Calculated properties

According to HISS, Bi2Sc6SbS3 [C2/m] has a V/N of 21.5 Å3/atom.
According to MACE-MPA-0 (machine-learned potential), intermetallic TaZrMo4 [F-43m] has a V/N of 17.6 Å3/atom.